We ran rev-vdW-DF2//r2SCAN+rVV10 on WCl5 adsorbed on clean Co(0001) surface (supercell area of 0.84 nm²) (remark: this method missed its lab check on desorption; its electronic state is in doubt) and found that its ΔE_ads for the molecularly adsorbed state (negative = stable) is -3.77 eV.
We ran HSE06-D3(BJ)//r2SCAN+rVV10 on tetrakis(dimethylamido)hafnium adsorbed on a full inhibitor layer of ethanol (bound by EtOH + OH* → C2H5O* + H2O; 4.7 per nm²), less one molecule per cell, on amorphous Ta2O5 film surface with an areal OH density of 4.7/nm² (supercell area of 1.27 nm²) (remark: not checked against measurements; one patch of a glass that a learned potential made; the slab has a lower form) and found that its ΔE_ads for the molecularly adsorbed state (negative = stable) is -1.91 eV.
We ran r2SCAN+rVV10 on (1-ethyl-1,4-cyclohexadiene)(ethylbenzene)ruthenium adsorbed on a full inhibitor layer of butanal (bound by butanal → C4H7O* + ½ H2; 3.8 per nm²) on bare Ru(0001) (1.57 nm² cell) (remark: not checked against measurements) and found that its ΔE_ads for the molecularly adsorbed state (negative = stable) is -0.91 eV.
We ran HSE06-D3(BJ)//r2SCAN+rVV10 on bis(cyclopentadienyl)dihydridomolybdenum adsorbed on methylated a-SiO2 slab modeling SiOCH, bearing 2.8 Si-CH3 groups and 1.4 OH groups per nm² (supercell area of 1.45 nm²) (remark: not checked against measurements; one patch of a glass that a learned potential made; the slab may have a lower form) and found that its ΔE_ads for the molecularly adsorbed state (negative = stable) is -1.02 eV.
When RuO4 adsorbed on a full inhibitor layer of butanethiol (bound by BuSH → C4H9S* + ½ H2; 5.6 per nm²) on clean TiN(100) surface (supercell area of 1.78 nm²) is calculated with optB88-vdW//r2SCAN+rVV10 (remark: not checked against measurements; the reference layer relaxed to a lower form), the ΔE_ads for the molecularly adsorbed state (negative = stable) is -0.61 eV.
When MoOCl4 adsorbed on a full inhibitor layer of pyridine (bound by pyridine → C5H4N* + ½ H2; 4.7 per nm²) on clean W(110) surface (supercell area of 1.48 nm²) is calculated with rev-vdW-DF2//r2SCAN+rVV10 (remark: not checked against measurements; the adsorbed precursor is ionized, so this holds only at about one per cell), the ΔE_ads for the molecularly adsorbed state (negative = stable) is -2.15 eV.
When H2O adsorbed on a full inhibitor layer of (dimethylamino)trimethylsilane (bound by SiMe3(NMe2) → SiC5H14N* + ½ H2; 2.0 per nm²) on clean Mo(110) surface (supercell area of 1.54 nm²) is calculated with rev-vdW-DF2//r2SCAN+rVV10 (remark: r2SCAN+rVV10 missed its lab check on layers' densities and losses; includes a rearrangement of the surface), the ΔE_ads for the molecularly adsorbed state (negative = stable) is -0.28 eV.
We ran ωB97M-V//r2SCAN+rVV10 on phenol adsorbed on amorphous Al2O3 film surface with an areal OH density of 7.2/nm² (supercell area of 1.11 nm²) (remark: not checked against measurements; includes a surface proton's move; one patch of a glass that a learned potential made; the slab has a lower form) and found that its ΔE_ads for the molecularly adsorbed state (negative = stable) is -1.30 eV.
We ran RPBE//r2SCAN+rVV10 on Mo(CO)6 adsorbed on bare cubic TaN(100), distorted (supercell area of 1.54 nm²) (remark: not checked against measurements; a structure isn't fully relaxed; its electronic state is in doubt; the ideal slab's distortion is peculiar to this cell) and found that its ΔE_ads for the molecularly adsorbed state (negative = stable) is -0.27 eV.
We ran rev-vdW-DF2//r2SCAN+rVV10 on ethanol adsorbed on pristine C54-TiSi2(001) (supercell area of 1.57 nm²) (remark: not checked against measurements; the slab has a lower form) and found that its ΔE_ads for the molecularly adsorbed state (negative = stable) is -1.15 eV.
When HfCl4 adsorbed on a full inhibitor layer of ethanol (bound by EtOH + OH* → C2H5O* + H2O; 5.6 per nm²), less one molecule per cell, on Cu2O(100) with 5.6 bridging OH/nm² (model of native copper oxide) (supercell area of 1.43 nm²) is calculated with optB88-vdW//r2SCAN+rVV10 (remark: not checked against measurements), the ΔE_ads for the molecularly adsorbed state (negative = stable) is -0.90 eV.
We ran optB88-vdW//r2SCAN+rVV10 on (cyclopentadienyl)tris(dimethylamido)hafnium adsorbed on a full inhibitor layer of butylamine (bound by BuNH2 → C4H10N* + ½ H2; 6.1 per nm²) on clean Cu(111) surface (supercell area of 1.48 nm²) (remark: not checked against measurements) and found that its ΔE_ads for the molecularly adsorbed state (negative = stable) is -0.66 eV.
When (1-ethyl-1,4-cyclohexadiene)(ethylbenzene)ruthenium adsorbed on amorphous Si3N4 with 4.3 NH2 and 4.3 NH per 100 Å² of surface (supercell area of 1.16 nm²) is calculated with ωB97M-V//r2SCAN+rVV10 (remark: not checked against measurements; crowded by its periodic images; one patch of a glass that a learned potential made; the slab has a lower form), the ΔE_ads for the molecularly adsorbed state (negative = stable) is -1.13 eV.
We ran rev-vdW-DF2//r2SCAN+rVV10 on MoCl5 adsorbed on a full inhibitor layer of butanethiol (bound by BuSH + OH* → C4H9S* + H2O; 2.7 per nm²), less one molecule per cell, on amorphous TiO2 film surface with an areal OH density of 4.1/nm² (supercell area of 1.46 nm²) (remark: not checked against measurements; one patch of a glass that a learned potential made) and found that its ΔE_ads for the molecularly adsorbed state (negative = stable) is -1.64 eV.
We ran RPBE//r2SCAN+rVV10 on butanethiol adsorbed on clean Pt(111) surface (supercell area of 1.07 nm²) (remark: not checked against measurements; its electronic state is in doubt) and found that its ΔE_ads for the molecularly adsorbed state (negative = stable) is -0.33 eV.
We ran r2SCAN+rVV10 on HfCl4 adsorbed on a full inhibitor layer of aniline (bound by aniline + OH* → C6H6N* + H2O; 3.6 per nm²), less one molecule per cell, on OH-covered wurtzite CoO(0001) (5.7 bridging OH/nm²) as a model for the native oxide on Co (supercell area of 1.40 nm²) (remark: not checked against measurements; includes a rearrangement of the surface) and found that its ΔE_ads for the molecularly adsorbed state (negative = stable) is -2.74 eV.
We ran optB88-vdW//r2SCAN+rVV10 on H2O adsorbed on a full inhibitor layer of acetic acid (bound by AcOH + OH* → C2H3O2* + H2O; 6.7 per nm²) on amorphous HfO2 with 6.7 OH per nm² (1.19 nm² cell) (remark: r2SCAN+rVV10 missed its lab check on layers' densities and losses; one patch of a glass that a learned potential made) and found that its ΔE_ads for the molecularly adsorbed state (negative = stable) is -0.61 eV.